crystal, symmetry, system, functional, remark, result
α-tin monoxide, P4/nmm, "fluorine-on-oxygen substitution complexed with hydrogen at an interstitial site, charge state +2", r²SCAN, -, Bader effective charge of an individual Sn atom at a distance of 4.1 Å from the defect center 1.28 e; Bader effective charge of an individual O atom at a distance of 4.3 Å from the defect center -1.31 e
rhombohedral lanthanum aluminate, -, "tin-on-aluminum substitution, charge -1, atom: Sn with 6 O at 2.11 to 2.20 Å, part of the defect", r²SCAN, -, net Bader charge on Sn in the ground state 1.62 e
tantalum nitride, P-6m2, Snᵢ diffusion, r²SCAN, -, Bader atomic charge of tin in the transition-state configuration 0.12 e; m_Sn at the TS 0 Bohr magnetons; relaxation volume ΔV_rel at the transition state 34.7 Å3; closest Sn-N contact in the saddle-point configuration 2.14 Å; closest Sn-Ta contact in the saddle-point configuration 2.37 Å
an extra Sn atom in amorphous ZrO2, -, "charge +2, mean over cells' lowest sites", r²SCAN, a learned potential made the glass, Bader partial charge of tin 1.48 e; total spin magnetic moment 0.0 Bohr magnetons
amorphous InGaZnO4 with 6.9 OH per nm², -, "Sn atom (in C2H7O3Sn; bonded to 3 O, and to 2 O of the surface) of the adsorbed product of the step O-Sn(OMe)3* + H2O → O-Sn(OH)(OMe)2* + MeOH (earlier: Sn(OMe)4 monomer binds at O-H and loses OMe as MeOH), coverage 0.86 per nm²", r2SCAN on r2SCAN+rVV10 geometries, "one small patch, and a learned potential made the glass; the surface is metastable, as it has a lower form; the product may have lower forms", "net Bader charge of the tin atom in the ground state 2.44 e; QTAIM charge of Sn in the presence of the core hole, including the hole's charge 2.73 e; adsorbate Bader electron gain in the core-hole state (overstates charge transfer) 0.38"
an extra Sn atom in amorphous Ni50Zr50, -, "relaxed from the largest voids, mean over sites", r²SCAN, a learned potential made the glass, electrons lost by Sn at its resting site (Bader analysis) -0.69 e; Sn Bader volume at the local minimum 23.2 Å3; magnetic moment of Sn at its equilibrium site 0 Bohr magnetons; separation of the tin atom from its closest neighbor in the relaxed state 2.58 Å
an extra Sn atom in amorphous Zr2Al2O7, -, "charge +4, mean over cells' lowest sites", r²SCAN, a learned potential made the glass, Bader partial charge of tin 2.60 e; total spin magnetic moment 0.0 Bohr magnetons
TaC, Fm-3m, Sn migration by the interstitial mechanism, r²SCAN, -, Bader charge of Sn in the lowest-energy configuration -0.27 e; Sn magnetic moment in the lowest-energy configuration 0 Bohr magnetons; defect relaxation volume in the ground state 29.4 Å3; shortest Sn–C interatomic distance in the most stable configuration 2.07 Å; shortest Sn–Ta interatomic distance in the most stable configuration 2.54 Å